First-principles data

PBEsol ΔSCF on r2SCAN+rVV10 geometries gives a surface Si atom (bonded to 3 N, and to O of the adsorbate; 0.1 Å below the adsorbate-free surface's top heavy atom) beside reacted O3 (split into OH (with H from the slab, on Si), O (on Si) and O (on N)) on β-Si3N4(0001) with 6.0 Si-H and 6.0 NH per nm² (surface concentration Γ = 0.67 nm⁻²) (remark: its lab check passed, but had no case like this; other products may be lower) a Si 2p3/2 core-level binding energy (CLBE, from the surface's pre-adsorption vacuum level, aligned to one measured peak) of 105.94 eV and a ΔE$_{B}$(Si 2p3/2) relative to the substrate line of 0.44 eV.
RPBE ΔSCF on r2SCAN+rVV10 geometries predicts that a Si atom (bonded to 2 H, and to 3 Co of the surface; one of 2 alike) of intact adsorbed Si2H6 on adsorbate-free Co(0001) (surface concentration Γ = 1.19 nm⁻²) (remark: its lab check passed, but had no case like this; partly dissociated, with a bond stretched by over 18%; at best metastable, as a reacted form is lower) has an E$_{B}$(Si 2p3/2) (E$_{F}$ = 0, calibrated to one experimental line) of 99.87 eV.
PBEsol ΔSCF on r2SCAN+rVV10 geometries gives a Si atom (in C2H7NSi; bonded to H and N, and to 2 O of the surface) of the adsorbed product of the step O-H* + O-SiH(NMe2)2* → (O)2SiH(NMe2)* + HNMe2 (earlier: SiH(NMe2)3 binds at O-H and loses NMe2 as HNMe2) on hydroxylated (0001) surface of α-Al$_{2}$O$_{3}$ with a bridging OH density of 15.3 nm⁻² (surface concentration Γ = 0.73 nm⁻²) (remark: its lab check passed, but had no case like this; the product may have lower forms) a Si 2p3/2 core-level binding energy (CLBE, from the surface's pre-adsorption vacuum level, aligned to one measured peak) of 105.49 eV.
PBEsol ΔSCF on r2SCAN+rVV10 geometries gives a Si atom (bonded to O and 3 C) of intact adsorbed SiMe3(OH) on adsorbate-free Ir(111) (surface concentration Γ = 0.98 nm⁻²) (remark: its lab check passed, but had no case like this) an E$_{B}$(Si 2p3/2) (E$_{F}$ = 0, calibrated to one experimental line) of 100.80 eV.
r2SCAN ΔSCF on r2SCAN+rVV10 geometries predicts that a Si atom (bonded to 3 H and N, and to 2 Mo of the surface) of intact adsorbed SiH3(NEt2) on adsorbate-free Mo(110) (surface concentration Γ = 0.89 nm⁻²) (remark: its lab check passed, but had no case like this; at best metastable, as a reacted form is lower) has an E$_{B}$(Si 2p3/2) (E$_{F}$ = 0, calibrated to one experimental line) of 100.31 eV.
r2SCAN ΔSCF on r2SCAN+rVV10 geometries gives a surface Si atom (bonded to 6 Ni and Si, and to Hf of the adsorbate; 1.4 Å below the adsorbate-free surface's top heavy atom) beside intact adsorbed HfI4 on clean NiSi(010) (Pnma setting, b the shortest axis) (surface concentration Γ = 0.89 nm⁻²) (remark: its lab check passed, but had no case like this; the thin slab distorts; the surface is metastable, as it has a lower form; partly dissociated, with a bond stretched by over 18%; at best metastable, as a reacted form is lower) an E$_{B}$(Si 2p3/2) (E$_{F}$ = 0, calibrated to one experimental line) of 99.56 eV, a ΔE$_{B}$(Si 2p3/2) relative to the substrate line of 0.00 eV, an initial-state Si 2p3/2 chemical shift referenced to the substrate signal of -0.01 eV and a relaxation contribution to the Si 2p3/2 chemical shift with respect to the substrate peak of 0.01 eV.
RPBE ΔSCF on r2SCAN+rVV10 geometries gives a Si atom (bonded to C and 3 Cl) of intact adsorbed SiMeCl3 on Ru(0001), with a quarter layer of O in hcp hollows (2×2) (coverage 0.99 per nm²) (remark: its lab check passed, but had no case like this; at best metastable, as a reacted form is lower) an E$_{B}$(Si 2p3/2) (E$_{F}$ = 0, calibrated to one experimental line) of 102.64 eV.
RPBE ΔSCF on r2SCAN+rVV10 geometries predicts that a surface Si atom (bonded to 3 Co and Si, and to Si of the adsorbate; level with the adsorbate-free surface's top heavy atom) beside reacted SiI4 (split into I2Si (on Co and Si) and 2 × I (on Co and Si)) on clean Si-Co-Si trilayer-terminated CoSi$_{2}$(111) (surface concentration Γ = 0.91 nm⁻²) (remark: its lab check passed, but had no case like this; other products may be lower) has an E$_{B}$(Si 2p3/2) (E$_{F}$ = 0, calibrated to one experimental line) of 99.20 eV and a ΔE$_{B}$(Si 2p3/2) relative to the substrate line of -0.29 eV.
HSE06 ΔSCF on r2SCAN+rVV10 geometries gives a Si atom (in H7NSi3; bonded to 3 H and N) of reacted trisilylamine (split into H7NSi3 (on N) and 2 × H (on Al)) on clean AlN(10$\bar{1}$0) slab (surface concentration Γ = 1.08 nm⁻²) (remark: its lab check passed, but had no case like this; other products may be lower) a Si 2p3/2 core-level binding energy (CLBE, from the surface's pre-adsorption vacuum level, aligned to one measured peak) of 106.30 eV.
PBEsol ΔSCF on r2SCAN+rVV10 geometries predicts that a surface Si atom (bonded to N and 2 Si, and to O of the adsorbate; 1.5 Å below the adsorbate-free surface's top heavy atom) beside reacted hexafluoroacetylacetone (enol) (inserted into a surface Si-Si bond) on Si(100)-(2×1):H,NH$_{2}$ with one of each on every dimer and all NH$_{2}$ along the same edge of the row (surface concentration Γ = 0.85 nm⁻²) (remark: its lab check passed, but had no case like this; other products may be lower) has a Si 2p3/2 core-level binding energy (CLBE, from the surface's pre-adsorption vacuum level, aligned to one measured peak) of 104.86 eV and a ΔE$_{B}$(Si 2p3/2) relative to the substrate line of 1.47 eV.
r2SCAN ΔSCF on r2SCAN+rVV10 geometries predicts that a Si atom (bonded to 3 Cl and Si) of intact adsorbed Si2Cl6 on (100)-oriented Si$_{0.5}$Ge$_{0.5}$ with a bare surface (tilted dimers, p(2×2) superstructure) (surface concentration Γ = 0.82 nm⁻²) (remark: its lab check passed, but had no case like this; one random arrangement of the alloy; at best metastable, as a reacted form is lower) has a Si 2p3/2 core-level binding energy (CLBE, from the surface's pre-adsorption vacuum level, aligned to one measured peak) of 106.84 eV, a ΔE$_{B}$(Si 2p3/2) relative to the substrate line of 2.63 eV, an initial-state Si 2p3/2 chemical shift referenced to the substrate signal of 1.68 eV and a relaxation contribution to the Si 2p3/2 chemical shift with respect to the substrate peak of 0.95 eV.
r2SCAN ΔSCF on r2SCAN+rVV10 geometries gives a Si atom (in C4H13N2Si; bonded to H and 2 N, and to O of the surface) of the adsorbed product of the step SiH(NMe2)3 → SiH(NMe2)2* + NMe2* on bare wurtzite ZnO(10$\bar{1}$0) surface (surface concentration Γ = 0.75 nm⁻²) (remark: its lab check passed, but had no case like this; the product may have lower forms) a Si 2p3/2 core-level binding energy (CLBE, from the surface's pre-adsorption vacuum level, aligned to one measured peak) of 107.21 eV.
PBEsol ΔSCF on r2SCAN+rVV10 geometries gives a Si atom (in SiH3; bonded to 3 H, and to 3 W of the surface) of the adsorbed product of the step SiH3(NiPr2) → SiH3* + NiPr2* on O-covered W(110) (0.50 ML, threefold sites, 2×1) (surface concentration Γ = 0.88 nm⁻²) (remark: its lab check passed, but had no case like this; the product may have lower forms) an E$_{B}$(Si 2p3/2) (E$_{F}$ = 0, calibrated to one experimental line) of 99.53 eV.
PBEsol ΔSCF on r2SCAN+rVV10 geometries gives a surface Si atom (bonded to 4 O, and to C of the adsorbate; 1.4 Å below the adsorbate-free surface's top heavy atom) beside intact adsorbed (benzene)(1,3-cyclohexadiene)ruthenium on dried amorphous SiO2, with strained, exposed Si and 1.4 free OH per nm² (coverage 0.69 per nm²) (remark: its lab check passed, but had no case like this; one small patch, and a learned potential made the glass; the surface is metastable, as it has a lower form) a Si 2p3/2 core-level binding energy (CLBE, from the surface's pre-adsorption vacuum level, aligned to one measured peak) of 108.07 eV and a ΔE$_{B}$(Si 2p3/2) relative to the substrate line of -0.51 eV.
PBEsol ΔSCF on r2SCAN+rVV10 geometries predicts that a Si atom (in ClH2Si; bonded to 2 H and Cl, and to O of the surface) of reacted SiH2Cl2 (split into ClH2Si (on Cu and O) and Cl (on Cu)) on clean Cu$_{2}$O(111) slab (surface concentration Γ = 0.81 nm⁻²) (remark: its lab check passed, but had no case like this; another termination may be more stable; the surface is metastable, as it has a lower form; includes a rearrangement of the slab; other products may be lower; less sure, as electrons probably drifted into a level that the hole pulls down) has a Si 2p3/2 core-level binding energy (CLBE, from the surface's pre-adsorption vacuum level, aligned to one measured peak) of 107.22 eV.
r2SCAN ΔSCF on r2SCAN+rVV10 geometries gives a Si atom (in SiH3; bonded to 3 H, and to 5 Cu of the surface) of the adsorbed product of the step SiH4 → SiH3* + H* on adsorbate-free Cu(110) (surface concentration Γ = 0.93 nm⁻²) (remark: its lab check passed, but had no case like this; the product may have lower forms) an E$_{B}$(Si 2p3/2) (E$_{F}$ = 0, calibrated to one experimental line) of 100.03 eV.